Task: estimate the LDA result for the point defect Va_Zn^0 in Cd2ZnS2Te (space group Cm) (calculated in a cell of 36 atoms).
Answer: computed widest gap near the Fermi level 0.632 eV and computed gap between filled and empty levels 0.000 eV

Task: estimate the SCAN result for the point defect Va_Mg^0 (site 4 of 4) in ordered Mg0.875Zn0.125O (space group P4/mmm) (calculated in a cell of 32 atoms).
Answer: computed widest gap near the Fermi level 4.241 eV and computed gap between filled and empty levels 0.000 eV

Task: estimate the vdW-DF2 result for the point defect Mg_Au^0 in KMgAuSe2 (space group P2/c) (calculated in a cell of 30 atoms).
Answer: computed widest gap near the Fermi level 1.331 eV and computed gap between filled and empty levels 0.000 eV

Q: What does OFR2 give for Mg11PbGe12O36 (space group C2)?
A: The computed widest gap near the Fermi level is 1.827 eV and the computed gap between filled and empty levels is 1.827 eV.

Q: What does HSE06 give for Ga9NAs8 (space group P31m)?
A: The computed widest gap near the Fermi level is 0.401 eV and the computed gap between filled and empty levels is 0.401 eV.

Task: estimate the r²SCAN result for the point defect In_Al in CuZn2AlTe4 (space group I-42m) (substituted fraction x = 1/5).
Answer: computed widest gap near the Fermi level 1.490 eV and computed gap between filled and empty levels 1.490 eV

Task: estimate the HSE06 result for the point defect Sb_Se (next to 4 Zn) in HgZn3Se2Te2 (space group P3m1) (substituted fraction x = 1/8).
Answer: computed widest gap near the Fermi level 0.916 eV and computed gap between filled and empty levels 0.000 eV

Q: What does HSE06 give for Na substituting for Ca in CaAgTaS4 (space group Cmcm) (1 in 4)?
A: The computed widest gap near the Fermi level is 2.683 eV and the computed gap between filled and empty levels is 0.000 eV.